When a vacancy on an O site near the interface of SiO₂ with polar-face 4H-SiC (structure model 4) (3.3 Å into the amorphous SiO2 from interface 1, the Si face, (0001), of 4H-SiC against SiO2, total charge 0, reaction: Si-Si + a free H atom → Si• + H-Si, or a bridge of H) is calculated with HISS (remark: one path at one site in one model; may include a change elsewhere in the stack; the start is hardly a minimum; not checked against measurements), the forward activation energy is 0.02 eV and the reaction energy ΔE_r (E_FS − E_IS) is -2.50 eV.